Crystal; Symmetry; Case; Theory; Remark; Result
SnGe3; P-3m1; -; PW91; -; calculated energy gap 0.0 eV
Pb2HfTiO6; Pmm2; -; mBJ; doubtful; electron effective mass 1.58 m_0
Sn4S5Se3; R3m; +0.8% biaxial strain in the (0001) plane; DFT-LDA; -; "strain energy E_s 0.881 meV/atom; average in-plane stress (tensile positive) 0.795 GPa"
Sc2SeTe2; -; sheet; HSE06 hybrid DFT; -; calculated energy gap 1.3 eV